First-principles data

[DFT-LDA] YPd2Ga [Pnma], (110) surface, 7.6 Å film: work function = 4.24 eV
[DD-RSH-CAM] aluminum monoxycarbide [#122], point defect S(O), site fraction 1/8: theoretical widest gap near the Fermi level = 2.706 eV, theoretical gap between filled and empty levels = 2.706 eV
[rev-vdW-DF2] GeAsF5 [P1]: theoretical band gap = 4.07 eV
[DFT (PBEsol)] Al [Fm-3m], (001) surface, 10.0 Å film: work function = 4.32 eV; vs lab value: work function 4.41 eV (fcc, (001) face)